First-principles data

1. CrFe₂Co₂Ni₇ (P-4m2): MACE-MPA-0 (machine-learned potential) mean atomic volume 11.2 Å^3/atom
2. Mn₂PBr (R3m): PBE (remark: not the ground state) mean atomic volume 25.6 Å^3/atom
3. WMoCu₅Ir (Amm2): PBEsol mean atomic volume 12.9 Å^3/atom
4. RbInCuN2 (P-4m2): SevenNet-0 (machine-learned potential) E_f 0.37 eV/atom
5. BeCd2Te3 (P3m1): PET-OMat-S (machine-learned potential) (remark: without LO-TO splitting) maximum zone-center phonon frequency (no LO-TO splitting) 452 cm⁻¹
6. InGa₃Al₂As₆ (P3m1), (11-20) biaxial strain, ε_∥ = +1%, ε_⊥ = 0: r²SCAN+rVV10 hole effective mass (harmonic mean over directions) 0.195 m₀
7. Pb₂HfSnO₆ (Pmm2): MACE-MPA-0 (machine-learned potential) mean atomic volume 14.4 Å^3/atom
8. ordered InP₀.₅As₀.₅ (F-43m): PBE+D3 (remark: doubtful: the gap is so narrow that the bands may be crossed or inverted) calculated E_gap 0.09 eV
9. ordered Sn₀.₅Ge₀.₂₅Si₀.₂₅ (Pm), shear strain of +2.4% between the [010] and [100] directions: PBE+D3 density of electronic states g(E) within roughly 0.4 eV on either side of the Fermi level 0.088 states/eV per atom, energy relative to the unstrained structure 1.635 meV/atom, shearing stress 0.773 GPa
10. Ga₂AlSb₃ (P3m1), P3m1 atomic arrangement with 33% mixed pairs: RPBE (remark: doubtful: it includes the strain energy of another functional's geometry) E_f -0.18 eV/atom
11. Au2ZnSiS4 (I-42m), at 6 GPa: HSE06@PBE calculated E_gap 1.53 eV
12. In4Te2SeS, sheet: HSE06@PBE (remark: doubtful) E_vac − E_CBM 4.09 eV